{"compound": "In7As2Sb5", "space_group": "R3m", "method": "PET-MAD-S 1.6 (machine-learned potential)", "Voigt–Reuss–Hill shear modulus [GPa]": 22.17, "Young's modulus E in the Hill approximation [GPa]": 57.37, "C11 [GPa]": 80.98, "C12 [GPa]": 31.05, "C13 [GPa]": 26.91, "C33 [GPa]": 86.29}
{"compound": "NbNiSi", "space_group": "I4/mmm", "method": "MACE-MPA-0 (machine-learned potential)", "Voigt–Reuss–Hill shear modulus [GPa]": 91.00, "Young's modulus E in the Hill approximation [GPa]": 238.3, "C11 [GPa]": 274.9, "C12 [GPa]": 172.5, "C13 [GPa]": 158.1, "C33 [GPa]": 357.4}
{"compound": "SrPb2O2I2", "space_group": "C2/m", "method": "rVV10", "Voigt–Reuss–Hill shear modulus [GPa]": 12.88, "Young's modulus E in the Hill approximation [GPa]": 33.49, "Poisson's ratio νH in the Hill approximation": 0.300, "aggregate compressional wave velocity VP [km s⁻¹]": 2.637, "vt (polycrystal) [km s⁻¹]": 1.411}
{"compound": "Pb3Si5Ge8", "space_group": "R3m", "method": "PET-OMAD-S (machine-learned potential)", "Voigt–Reuss–Hill shear modulus [GPa]": 23.22, "Young's modulus E in the Hill approximation [GPa]": 61.30, "C11 [GPa]": 90.94, "C12 [GPa]": 38.53, "C13 [GPa]": 36.67, "C33 [GPa]": 106.6}
{"compound": "Sr3V2O6", "space_group": "I4/mmm", "method": "PBEsol", "remark": "doubtful", "Voigt–Reuss–Hill shear modulus [GPa]": 78.54, "Young's modulus E in the Hill approximation [GPa]": 196.9, "C11 [GPa]": 279.6, "C12 [GPa]": 90.63, "C13 [GPa]": 71.72, "C33 [GPa]": 193.5}
{"compound": "ZrTi3S8", "space_group": "R-3m", "method": "WC", "Voigt–Reuss–Hill shear modulus [GPa]": 32.62, "Young's modulus E in the Hill approximation [GPa]": 80.68, "frequency of the highest optical mode at Γ in the computed cell [cm-1]": 371.8, "Poisson's ratio νH in the Hill approximation": 0.237, "aggregate compressional wave velocity VP [km s⁻¹]": 5.236, "vt (polycrystal) [km s⁻¹]": 3.075}
{"compound": "Pb3CdSSe3", "space_group": "Cm", "method": "PET-MAD-S 1.6 (machine-learned potential)", "Voigt–Reuss–Hill shear modulus [GPa]": 21.36, "Young's modulus E in the Hill approximation [GPa]": 56.34, "Poisson's ratio νH in the Hill approximation": 0.319, "aggregate compressional wave velocity VP [km s⁻¹]": 3.236, "vt (polycrystal) [km s⁻¹]": 1.668, "ΘD (elastic) [K]": 185.1}
{"compound": "LaScO3", "space_group": "P21/m", "method": "PBEsol", "Voigt–Reuss–Hill shear modulus [GPa]": 47.05, "Young's modulus E in the Hill approximation [GPa]": 122.4, "Poisson's ratio νH in the Hill approximation": 0.300, "aggregate compressional wave velocity VP [km s⁻¹]": 5.776, "vt (polycrystal) [km s⁻¹]": 3.086}
{"compound": "Cd4SSe2Te", "space_group": "P-4m2", "method": "PET-OMAD-S (machine-learned potential)", "Voigt–Reuss–Hill shear modulus [GPa]": 15.06, "Young's modulus E in the Hill approximation [GPa]": 41.07, "C11 [GPa]": 76.05, "C12 [GPa]": 31.80, "C13 [GPa]": 44.15, "C33 [GPa]": 59.94}
{"compound": "SiO2", "space_group": "C2221", "system": "at 6 GPa", "experiment": "SiO2 (amorphous, fused quartz) at ambient pressure: shear modulus 31 GPa (293 K); SiO2 (amorphous, fused silica) at ambient pressure: Young's modulus 73.1 GPa (298 K); SiO2 (amorphous, vitreous) at ambient pressure: Poisson's ratio 0.17 (298 K)", "method": "r2SCAN", "Voigt–Reuss–Hill shear modulus [GPa]": 24.31, "Young's modulus E in the Hill approximation [GPa]": 63.20, "Poisson's ratio νH in the Hill approximation": 0.300}
{"compound": "TaNbMoAl", "space_group": "P4mm", "method": "MACE-MPA-0 (machine-learned potential)", "Voigt–Reuss–Hill shear modulus [GPa]": 68.31, "Young's modulus E in the Hill approximation [GPa]": 180.8, "C11 [GPa]": 282.9, "C12 [GPa]": 146.4, "C13 [GPa]": 119.1, "C33 [GPa]": 221.7}
{"compound": "MgCdTe2", "space_group": "I-42d", "method": "PBEsol", "Voigt–Reuss–Hill shear modulus [GPa]": 12.63, "Young's modulus E in the Hill approximation [GPa]": 34.16, "C11 [GPa]": 48.55, "C12 [GPa]": 33.35, "C13 [GPa]": 33.49}
{"compound": "Ba2SrCaTe4", "space_group": "I4/mmm", "method": "PET-OMat-S+D3(BJ) (machine-learned potential)", "Voigt–Reuss–Hill shear modulus [GPa]": 19.65, "Young's modulus E in the Hill approximation [GPa]": 49.44, "frequency of the highest optical mode at Γ in the computed cell [cm-1]": 137.4, "E_mix (ref. BaSrTe2 and BaCaTe2, both P4/mmm) [meV per atom]": -0.899, "Poisson's ratio νH in the Hill approximation": 0.258, "aggregate compressional wave velocity VP [km s⁻¹]": 3.508}
{"compound": "ScInN2", "space_group": "R-3m", "method": "PET-MAD-S 1.6 (machine-learned potential)", "Voigt–Reuss–Hill shear modulus [GPa]": 114.2, "Young's modulus E in the Hill approximation [GPa]": 286.4, "C11 [GPa]": 384.5, "C12 [GPa]": 109.3, "C13 [GPa]": 94.78, "C33 [GPa]": 375.3}
{"compound": "MgCd2C3N6", "space_group": "C2/m", "method": "PET-OMAD-S (machine-learned potential)", "Voigt–Reuss–Hill shear modulus [GPa]": 24.92, "Young's modulus E in the Hill approximation [GPa]": 68.76, "frequency of the highest optical mode at Γ in the computed cell [cm-1]": 2055, "E_mix (ref. MgCN2 and CdCN2, both R-3m) [meV per atom]": 0.305, "Poisson's ratio νH in the Hill approximation": 0.380, "aggregate compressional wave velocity VP [km s⁻¹]": 5.556}
{"compound": "KAlF2Cl2", "space_group": "P4/mmm", "method": "PET-OMat-S (machine-learned potential)", "Voigt–Reuss–Hill shear modulus [GPa]": 31.75, "Young's modulus E in the Hill approximation [GPa]": 78.94, "C11 [GPa]": 126.3, "C12 [GPa]": 17.34, "C13 [GPa]": 24.90, "C33 [GPa]": 81.28}
{"compound": "Ba2MgTeO6", "space_group": "Fm-3m", "method": "PBEsol", "Voigt–Reuss–Hill shear modulus [GPa]": 79.94, "Young's modulus E in the Hill approximation [GPa]": 197.8, "Poisson's ratio νH in the Hill approximation": 0.237, "aggregate compressional wave velocity VP [km s⁻¹]": 5.962, "vt (polycrystal) [km s⁻¹]": 3.500}
{"compound": "Zn6S5Te", "space_group": "P3m1", "method": "PBEsol", "Voigt–Reuss–Hill shear modulus [GPa]": 31.39, "Young's modulus E in the Hill approximation [GPa]": 82.13, "C11 [GPa]": 116.0, "C12 [GPa]": 52.31, "C13 [GPa]": 41.60}
{"compound": "Sn4GeTe5", "space_group": "R-3m", "method": "r2SCAN", "Voigt–Reuss–Hill shear modulus [GPa]": 32.95, "Young's modulus E in the Hill approximation [GPa]": 79.63, "C11 [GPa]": 86.87, "C12 [GPa]": 17.12, "C13 [GPa]": 32.08, "C33 [GPa]": 72.95}
{"compound": "Sr4PbS5", "space_group": "I4/mmm", "method": "PET-MAD-S 1.6 (machine-learned potential)", "Voigt–Reuss–Hill shear modulus [GPa]": 34.28, "Young's modulus E in the Hill approximation [GPa]": 84.82, "C11 [GPa]": 97.65, "C12 [GPa]": 45.51, "C13 [GPa]": 19.07, "C33 [GPa]": 121.5}
{"compound": "Ti4Mo3Rh", "space_group": "Pmmm", "method": "MACE-MPA-0 (machine-learned potential)", "Voigt–Reuss–Hill shear modulus [GPa]": 40.10, "Young's modulus E in the Hill approximation [GPa]": 110.7, "Poisson's ratio νH in the Hill approximation": 0.380, "aggregate compressional wave velocity VP [km s⁻¹]": 5.164, "vt (polycrystal) [km s⁻¹]": 2.273, "ΘD (elastic) [K]": 305.9}
{"compound": "NaKPdH2", "space_group": "I4mm", "method": "PBEsol", "Voigt–Reuss–Hill shear modulus [GPa]": 10.82, "Young's modulus E in the Hill approximation [GPa]": 27.35, "C11 [GPa]": 37.86, "C12 [GPa]": 19.15, "C13 [GPa]": 10.20, "C33 [GPa]": 25.67}
{"compound": "NaAgCdGeO4", "space_group": "I-4", "method": "SevenNet-l3i5 (machine-learned potential)", "Voigt–Reuss–Hill shear modulus [GPa]": 19.80, "Young's modulus E in the Hill approximation [GPa]": 54.70, "C11 [GPa]": 93.25, "C12 [GPa]": 76.62, "C13 [GPa]": 62.41, "C33 [GPa]": 103.7}
{"compound": "LuYTl2Te3S", "space_group": "Pm", "method": "PET-MAD-S 1.6 (machine-learned potential)", "Voigt–Reuss–Hill shear modulus [GPa]": 20.53, "Young's modulus E in the Hill approximation [GPa]": 50.49, "Poisson's ratio νH in the Hill approximation": 0.230, "aggregate compressional wave velocity VP [km s⁻¹]": 2.898, "vt (polycrystal) [km s⁻¹]": 1.717, "ΘD (elastic) [K]": 177.6}